Calculated properties

formula  symmetry  system  functional  remark  result
ScTiIr (001) surface  No. 62  7.7 Å thick film  r2SCAN+SOC  doubtful: it includes the strain energy of another functional's geometry  E_surf 1.78 J/m²
Ba2ThAg2Se5  No. 12  La_Ba, 1 out of 6  r2SCAN+D3(BJ)  -  calculated largest energy gap near the Fermi level 1.095 eV; calculated energy of the lowest unoccupied state relative to the highest occupied state 0.000 eV
La4Pd2Sn5  C2/m  (110) surface, 4.3 Å film  vdW-DF-C09  -  WF 3.31 eV
Ga2PSb  No. 12  -  LDA  -  DOS within ~0.2 eV of EF 0.427 states/eV per atom; average Fermi velocity 9.105 10⁵ m/s
PbGe3Si14C2  No. 6  -  PET-MAD-S 1.6 (machine-learned potential)  -  polycrystalline shear wave velocity 3.756 km s⁻¹; Debye temperature from elastic constants 461.5 K
Ti2Co3Ge (10-10) surface  No. 194  4.2 Å thick film  r²SCAN  -  mean distance to the closest neighbouring atom 2.370 Å; height difference between the highest and lowest nuclei in the film 3.085 Å; shortest interatomic distance 2.237 Å
CaPb2Te3 (010) surface  No. 71  9.6 Å thick film  vdW-DF3-opt1  -  electron affinity χ 3.68 eV
Hg4TeSO8  No. 3  -  mBJ  -  direction-averaged hole mass mh (harmonic mean) 0.770 mₑ